crystal	space group	method	result
CdCu2GeTe4	I-42m	r²SCAN+rVV10	compliances at 0 K (S11 + S12) 16.3 1/TPa; compliances at 0 K (S13) -10.4 1/TPa; compliances at 0 K (S33) 27.5 1/TPa
GaAgGeS4	I-4	r2SCAN	powder d 17.9 pm/V; largest d with pump and harmonic polarised alike 24.5 pm/V; Miller ratio 0.167 pm/V